Calculated properties

We ran GGA-PBEsol on the (11-20) surface of InAlAsSb (space group R3m) (3.9 Å film) and found that its electron affinity is 4.0 eV.
When a (0 1 0)-oriented surface of monoclinic TaW3Ag (space group #8) (9.1-Å-thick slab) is calculated with GGA-PBE, the work function is 4.8 eV.